wurtzite GaN (P63mc, no. 186), Ir(Ga) center, spin state with total moment 0 μB for defect charge +2 and 1 μB for defect charge +1 / DFT (r2SCAN) (remark: such barriers missed their lab check, and real ones can be far lower) / ΔE_b for e⁻ capture (Marcus), initial charge state +2: 0.33 eV / hole capture barrier E_b (classical, CCD, initial charge state q = +1): 0.08 eV / nonradiative hole capture barrier in the Marcus approximation, charge state +1 before capture: 0.06 eV